Computed values

When the In_B–H_ad complex in free-standing monolayer h-BN is calculated with rev-vdW-DF2 (remark: depends on the cell's size; not checked against measurements), the binding energy for neutral pair from neutral constituents (energy cost of separating the pair) is 3.60 eV.

When Zr on W's site beside an adatom of H in free-standing monolayer 2H-WS2 is calculated with HSE06 (remark: the same atoms are lower as another defect; not checked against measurements), the binding energy for neutral pair from neutral constituents (energy cost of separating the pair) is 1.72 eV.

When a complex of Mo-site vanadium and a neighboring hydrogen adatom in freestanding single-layer 2H-MoS<sub>2</sub> is calculated with HSE06 (remark: not checked against measurements), the binding energy for neutral pair from neutral constituents (energy cost of separating the pair) is 1.65 eV.

We ran rev-vdW-DF2 on O on Se's site beside a vacancy of Se in the same plane in free-standing monolayer 2H-WSe2 (remark: not checked against measurements) and found that its binding energy for neutral pair from neutral constituents (energy cost of separating the pair) is 0.02 eV.

When Re on Mo's site beside a vacancy of Te in free-standing monolayer 2H-MoTe2 is calculated with rev-vdW-DF2 (remark: not checked against measurements), the binding energy for neutral pair from neutral constituents (energy cost of separating the pair) is 0.43 eV.

When substitutional O on one Se site with an adjacent Se vacancy on the opposite side of free-standing monolayer 2H-MoSe<sub>2</sub> is calculated with r2SCAN+rVV10 (remark: not checked against measurements), the binding energy for neutral pair from neutral constituents (energy cost of separating the pair) is 0.24 eV.